At the r2SCAN+U level, KNpO3 (space group Pnma) shows an energy of formation of -2.94 eV/atom. At the r2SCAN+U+rVV10 level, Rb2MnBrCl5 (space group I4mm) shows an energy of formation of -1.61 eV/atom. According to r2SCAN+U, Co3O2(BO3) (space group Pbam) has an energy of formation of -1.66 eV/atom. At the r²SCAN level, Mg3PdBi (space group P2_1/m) shows an energy of formation of -0.37 eV/atom. At the r²SCAN level, Pd2InBi (space group P4/mmm) shows an energy of formation of -0.36 eV/atom. At the r²SCAN level, Pd3Se4 (space group C2/m) shows an energy of formation of -0.32 eV/atom. According to r²SCAN, Na2BiInS4 (space group P2/m) has an energy of formation of -0.97 eV/atom. At the r²SCAN level, La2Au5Zn3 (space group Ibam) shows an energy of formation of -0.63 eV/atom. At the r²SCAN level, NbFePt6 (space group P4/mmm) shows an energy of formation of -0.51 eV/atom. According to r2SCAN+rVV10, C14H9BrO3S (space group P21) has an energy of formation of -0.10 eV/atom. According to r2SCAN+rVV10, Hg9O2F14 (space group P-3) has an energy of formation of -1.46 eV/atom. At the r2SCAN+rVV10 level, TaSb3S8 (space group R-3m) shows an energy of formation of -0.47 eV/atom. According to r²SCAN, MnAu14Al (space group P4/mmm) has an energy of formation of -0.11 eV/atom. According to r2SCAN+rVV10, K3Fe2Se4 (space group Pnma) has an energy of formation of -1.02 eV/atom. According to r²SCAN, Na3Ac2(BO3)3 (space group Amm2) has an energy of formation of -2.86 eV/atom. At the r²SCAN level, La2Co2Br (space group P-6m2) shows an energy of formation of -0.73 eV/atom.